DFT results

Crystal, Space group, Theory, Result
La2ZnHfO6, "R-3, rhombohedral", DFT (r2SCAN), electric field gradient Vzz at O -1.92 ×10²¹ V/m²; O-site field-gradient asymmetry parameter 0.83; O quadrupolar coupling constant CQ (absolute value) 1.19 MHz; highest ν_NQR(O) 0.323 MHz
Sr2Pd4PtGe3, "P-4m2, tetragonal", DFT (r2SCAN), mean Bader charge on strontium atoms 1.42 e; mean Bader charge on palladium atoms -0.57 e; mean Bader charge on platinum atoms -0.72 e; mean Bader charge on germanium atoms 0.06 e
Sc2PtAg, "Fm-3m, cubic", DFT (r2SCAN), plasma energy ħω_p 5.35 eV; √⟨v_F²⟩ 5.74 ×10⁵ m/s; ρλ 10.2 ×10⁻¹⁶ Ω m²
CsBCl3, "Pnnm, orthorhombic", r²SCAN+rVV10, electron effective mass 0.79 m₀
LuCr2Si2, "I4/mmm, tetragonal", DFT (r2SCAN), minimum Si–Si interatomic distance 2.34 Å; dNN(Cr–Si) 2.46 Å; dNN(Lu–Si) 3.00 Å
KMgInAs2, "C2/m, monoclinic", hybrid DFT (HSE06), calculated Eg^dir 1.29 eV; calculated band-gap energy (incl. SOC) 1.22 eV
Ba2MgPt4In3, "P-4m2, tetragonal", DFT (r2SCAN), Mg quadrupolar coupling constant CQ (absolute value) 5.68 MHz; highest ν_NQR(Mg) 1.70 MHz
Fr2KYF6, "Fm-3m, cubic", DFT (r2SCAN), dNN(Y–F) 2.17 Å; dNN(K–F) 2.58 Å; dNN(Fr–F) 3.37 Å
AgMnP2O7, "P2_1/c, monoclinic", r²SCAN+U, effective mass of holes at 15° to the a-axis 2.2 m₀; mh* (∥ b) 5.7 m₀; hole effective mass at 15° from the normal to the ab plane 10 m₀
KTl2MnBr6, "P-1, triclinic", r²SCAN+U+rVV10, heat of formation -1.10 eV per atom
Eu2AsI, "R-3m, rhombohedral", r²SCAN+rVV10, average Bader volume of Eu 22.1 Å3; average Bader volume of As 39.3 Å3; average Bader volume of I 45.9 Å3
FePd3Pt2, "Cmmm, orthorhombic", DFT (r2SCAN), iron 3d density of states at the Fermi energy per eV per iron atom 0.41; palladium 4d density of states at the Fermi energy per eV per palladium atom 0.64; platinum 5d density of states at the Fermi energy per eV per platinum atom 0.69